First-principles data

Yb3AuIn3Ge2 (P-62m) by GAM → density of states within about 0.2 eV of the Fermi level 0.355 states/eV per atom
HfTiNbPd (P4mm), (110) slab, 4.6 Å film by DFT (PBEsol) → density of states within about 0.2 eV of the Fermi level 1.391 states/eV per atom
InSn (P-6m2), (11-20) surface, 9.7 Å film by HSE12 (remark: doubtful) → density of states within about 0.2 eV of the Fermi level 0.479 states/eV per atom
YIrGe (Pnma), (010) surface, 4.3 Å film by DFT (PBEsol) → density of states within about 0.2 eV of the Fermi level 0.826 states/eV per atom
MnFePdNi (P3m1), (11-20) slab, 5.1 Å film by r2SCAN meta-GGA → density of states within about 0.2 eV of the Fermi level 0.686 states/eV per atom, spin polarisation near the Fermi level -49.17 %, largest spin moment on one atom 4.274 μB
ScPtGaAl, (110) thin film, about 12 Å thick (on the ordered crystal's own axes), with Ti for the outermost Sc by r2SCAN meta-GGA → density of states within about 0.2 eV of the Fermi level 0.562 states/eV per atom
TaW2Mo4 (I4mm), (110) surface, 4.5 Å film by DFT (PBEsol) → density of states within about 0.2 eV of the Fermi level 1.169 states/eV per atom
NiCuF6 (R-3), (11-20) slab, 12.2 Å film by DFT (PBEsol) → density of states within about 0.2 eV of the Fermi level 0.388 states/eV per atom, spin polarisation near the Fermi level -86.66 %, largest spin moment on one atom 1.803 μB
TiV2 (P63/mmc), (10-10) slab, 8.7 Å film by r2SCAN meta-GGA → density of states within about 0.2 eV of the Fermi level 1.409 states/eV per atom
ScMoO2 (R-3m) by DFT (PBEsol) → density of states within about 0.2 eV of the Fermi level 0.470 states/eV per atom, mean Fermi velocity 4.794 10⁵ m/s
MgTaPt2, (110) thin film, about 12 Å thick, with Cd for the outermost Mg by DFT (PBEsol) → density of states within about 0.2 eV of the Fermi level 0.598 states/eV per atom
Ca3NiAl3Si2 (P-62m) by DFT (PBEsol) (remark: doubtful) → density of states within about 0.2 eV of the Fermi level 0.456 states/eV per atom
PrMn2Ge2 (I4/mmm), (100) slab, 3.9 Å film by PBEsol+SOC → density of states within about 0.2 eV of the Fermi level 1.974 states/eV per atom, largest spin moment on one atom 2.891 μB, largest orbital moment on one atom, in size 1.488 μB
CaLaS2, (110) film, about 12 Å thick ({100} on the underlying cubic axes), with Sr for the outermost Ca by HSE06 hybrid DFT → density of states within about 0.2 eV of the Fermi level 0.277 states/eV per atom
Ta5Rh (P4/mmm), (110) surface, 4.6 Å film by r2SCAN+D3(BJ)-ATM → density of states within about 0.2 eV of the Fermi level 1.296 states/eV per atom
TiPtGa (P63/mmc) by TM → density of states within about 0.2 eV of the Fermi level 0.608 states/eV per atom